Simulation summary

transition-state theory on r²SCAN+rVV10 predicts that the reaction O-H* + GaCl3 → O-GaCl2* + HCl on OH-terminated amorphous HfO2 (6.7 OH nm⁻²) (1.19 nm² slab cell, gas phase at 10 Pa) (remark: this method missed its lab check on sticking probabilities; a lower path may exist; an upper limit; one patch of a glass that a learned potential made; the products lie above the transition state; the saddle covers only an earlier part of the step; with estimated vibrations) has a log10 of the reaction probability per collision (250 °C) of 0.0.
transition-state theory on rev-vdW-DF2//r²SCAN+rVV10 predicts that the reaction Mo(NMe2)3* + H2 → MoH(NMe2)2* + HNMe2 on methylated amorphous SiO2 (a model of SiOCH), with 2.8 Si-CH3 and 1.4 OH per nm², carrying the product of O-H* + Mo(NMe2)4 → O-Mo(NMe2)3* + HNMe2 (1.45 nm² slab cell, gas phase at 10 Pa) (remark: not checked against measurements; one patch of a glass that a learned potential made; the reference surface isn't in its lowest form; the reference surface relaxed to a lower form; the slab may have a lower form) has a log10 of the reaction probability per collision (250 °C) of -13.4.
transition-state theory on rev-vdW-DF2//r²SCAN+rVV10 predicts that the reaction [C4H9S]* + TiBr4 → Br* + [C4H9S]TiBr3 at a full inhibitor layer of butanethiol (bound by BuSH → C4H9S* + ½ H2; 5.7 per nm²), less one molecule per cell, on pristine Ru(0001) (1.57 nm² slab cell, gas phase at 10 Pa) (remark: not checked against measurements; from a constrained structure, not a true saddle; the products lie above the transition state; the top may be a constrained point on the way into the layer; with estimated vibrations) has a log10 of the reaction probability per collision (400 °C) of -6.1.
transition-state theory on r²SCAN+rVV10 gives the reaction Ru(EtCp)2 → C14H17Ru* + H* (by C-H scission, on the surface's metal atoms; Ru(EtCp)2 = bis(ethylcyclopentadienyl)ruthenium) at a full inhibitor layer of benzaldehyde (bound by benzaldehyde → benzaldehyde*; 2.2 per nm²), less one molecule per cell, on bare TiN(100) (1.78 nm² cell, gas at 10 Pa) (remark: not checked against measurements; a higher saddle may lie on the way; no saddle was found; the products lie above the transition state; with estimated vibrations) a log10 of the reaction probability per collision (250 °C) of 0.0.
transition-state theory on rev-vdW-DF2//r²SCAN+rVV10 predicts that the reaction C4H7O* + H2 → butanal + H* at a full inhibitor layer of butanal (bound by butanal → C4H7O* + ½ H2; 6.1 per nm²) on bare Co(0001) (1.47 nm² cell, gas at 10 Pa) (remark: r2SCAN+rVV10 missed its lab check on layers' densities and losses; a higher saddle may lie on the way; an upper limit; the reference surface relaxed to a lower form; the surface rearranged as it relaxed) has a log10 of the reaction probability per collision (250 °C) of -3.8.
transition-state theory on rev-vdW-DF2//r²SCAN+rVV10 predicts that the reaction [C4H9S]* + MoCl5 → Cl* + [C4H9S]MoCl4 at a full inhibitor layer of butanethiol (bound by BuSH → C4H9S* + ½ H2; 6.1 per nm²) on pristine W(110) (1.48 nm² slab cell, gas phase at 10 Pa) (remark: not checked against measurements; each molecule is taken to wait as the bound ion; from a constrained structure, not a true saddle; the top may be a constrained point on the way into the layer; with estimated vibrations) has a log10 of the reaction probability per collision (400 °C) of -22.5.
transition-state theory on r²SCAN+rVV10 predicts that the reaction MoCl5 → MoCl4* + Cl* at a full inhibitor layer of (dimethylamino)trimethylsilane (bound by SiMe3(NMe2) → SiC3H9* + C2H6N*; 1.1 per nm²) on molybdenum (110) surface with an ordered (2×1) oxygen adlayer in three-fold hollows at half-monolayer coverage (1.82 nm² slab cell, gas phase at 10 Pa) (remark: not checked against measurements; an upper limit; the inhibitors move aside, over an unknown barrier; with estimated vibrations) has a log10 of the reaction probability per collision (400 °C) of 0.0.
transition-state theory on r²SCAN+rVV10 gives the reaction O-H* + SiCl4 → O-SiCl3* + HCl on OH-terminated amorphous Al2O3 (7.2 OH nm⁻²) (1.11 nm² slab cell, gas phase at 10 Pa) (remark: this method missed its lab check on sticking probabilities; a lower path may exist; an adduct forms first, over the path's highest saddle; one patch of a glass that a learned potential made; other bonds change too; the slab has a lower form) a log10 of the reaction probability per collision (250 °C) of -1.1.